Calculations on SrCaFeSnO₆ in F-43m with PBEsol+U+SOC yield a density of states within about 0.2 eV of the Fermi energy of 0.322 states/eV per atom, a maximum spin magnetic moment on a single atom of 3.963 μ_B and a maximum magnitude of the site-projected orbital moment of 0.013 μ_B.
With DFT-PBEsol, we obtain for Fe2Pd in P-3m1 a density of states within about 0.2 eV of the Fermi energy of 1.160 states/eV per atom, a spin polarization around the Fermi energy of -78.89 % and a maximum spin magnetic moment on a single atom of 2.910 μ_B.
Calculations on L10 AuCu (+1.6% [110] uniaxial strain, lateral dimensions fixed) with DFT-r2SCAN yield a density of states within about 0.2 eV of the Fermi energy of 0.292 states/eV per atom, an elastic strain energy of 2.260 meV per atom and a stress along the uniaxial loading direction (positive for tension) of 2.995 GPa.
With N12, we obtain for Pt₂S₃ in R-3m (pressure: 4.5 GPa) a density of states within about 0.2 eV of the Fermi energy of 0.238 states/eV per atom.
Calculations on SnGe₄Pb in P3m1 with DFT-r2SCAN yield a density of states within about 0.2 eV of the Fermi energy of 0.095 states/eV per atom.
Calculations on A15 Mo₃Pt (pressure: 10 GPa) with DFT-HSE06 yield a density of states within about 0.2 eV of the Fermi energy of 0.517 states/eV per atom.
Calculations on NbMn₂Te₆ in C2/m (-1.6% (010) biaxial strain) with rVV10 yield a density of states within about 0.2 eV of the Fermi energy of 0.450 states/eV per atom, a spin polarization around the Fermi energy of -36.55 %, a maximum spin magnetic moment on a single atom of 2.491 μ_B, an elastic strain energy of 2.991 meV per atom and an avg. in-plane stress (+ = tension) of -1.206 GPa.
With DFT-r2SCAN, we obtain for RbPrSe₂ in R-3m (pressure: 2 GPa) (remark: doubtful: the run may have ended in a false, metastable or unconverged electronic or spin state) a density of states within about 0.2 eV of the Fermi energy of 2.153 states/eV per atom, an average band velocity magnitude at EF of 0.437 10⁵ m/s and a maximum spin magnetic moment on a single atom of 1.920 μ_B.